Computed values

Li$_6$Mg$_6$GaAlP$_8$ (space group #216), gap: own, wavelength: 1030, thickness: 500
functional: r2SCAN with independent particles and r2SCANh's gap, at 1030 nm
n at 1030 nm (for ħω < direct E$_g$): 2.58
birefringence at 1030 nm (if below the direct band gap): 0.000